Si(100)-2×1 saturated with one NH₂ and one H per dimer (NH₂ groups aligned on one side of the row), band of the bend of SiH bonded to three Si (4 modes per cell) at the reacting site after the step N-H* + MoO2Cl2 → N-MoO2Cl* + HCl, 1.2 nm² per periodic cell | PBEsol (remark: not checked against measurements; the product may have lower forms; rough, from few k-points) | absolute IR intensity A per cell (E ∥ surface, both directions summed): 1100 km/mol